First-principles data

YbGaAl intermetallic (P63/mmc)
functional: DFT (r2SCAN)
bulk elastic modulus: 62 GPa

SrCdHf2O6 (strontium cadmium hafnium oxide) (Pmc21)
functional: DFT (r2SCAN)
E_f: -3.2 eV per atom

Be4OI6 (R3)
functional: DD-r2SCANH with spin-orbit coupling
calculated VBM–CBM gap: 5.5 eV

Cs2Co2O5 (Cmc21)
functional: r2SCAN+U
calculated direct gap Eg^dir: 1.70 eV

Cs2CrO4 (C2/m)
functional: DFT (r2SCAN)
theoretical density: 4.20 g/cc
E_compound − E_competing phases: 27 meV per atom
cohesive energy per atom: 4.46 eV per atom
measured: Cs2CrO4 (phase not stated): density 4.237 g/cm³ (orthorhombic)

Re2BeSi3 (rhenium beryllium silicide) (I4/mmm)
functional: DFT (r2SCAN)
cell volume per atom: 12 Å3/atom

NaH6AsO6 (R3)
functional: r2SCAN+rVV10
calculated direct gap Eg^dir: 5.10 eV

LiTcO3 (lithium technetium oxide) (R3c), bands: r2scan
functional: DFT (r2SCAN)
energy width W of the d bands nearest the Fermi level: 3.12 eV
dominant hopping parameter t for the frontier d bands: 0.399 eV
frontier d-level spread: 0.23 eV

strontium magnesium niobate (P-3c1)
functional: DFT (r2SCAN)
cell volume per atom: 13 Å3/atom

KTiCl3 (potassium titanium chloride) (Pnma), anion: Cl
functional: r2SCAN+rVV10
ΔE_rxn for hydrolytic decomposition yielding HCl: -1.87 eV per H₂O

ordered In0.5Ga0.5Se (R3m)
functional: DD-r2SCANH with spin-orbit coupling
calculated VBM–CBM gap: 1.6 eV

YAgTe2 (Fd-3m)
functional: r2SCAN+rVV10
E_f: -1.0 eV per atom

chromium(II) chloride (Pnnm)
functional: r2SCAN+U
highest magnetic moment on any atom: 3.44 μ_B
saturation magnetization: 0.00 T
E(lowest non-FM order) − E(FM): -2.6 meV per magnetic atom
measured: ordered moment 3.86 μB (distorted rutile, for Cr)

TbB2C (Pbam)
functional: DFT (PBE)
cell volume per atom: 11 Å3/atom

samarium vanadate (I41/a)
functional: DFT (r2SCAN)
theoretical density: 5.90 g/cc

NaNi2P2 (sodium nickel phosphide) (P4/mmm)
functional: r2SCAN+rVV10
calculated VBM–CBM gap: 0.0 eV